trigonal ordered TaW₁.₅Mo₀.₅N₃ (P3m1, no. 156), neutral Ta_{Mo} center, pure-element reservoirs, 48-atom supercell | rMS-RPBEl (remark: doubtful: it includes the strain energy of another functional's geometry) | formation enthalpy: -1.29 eV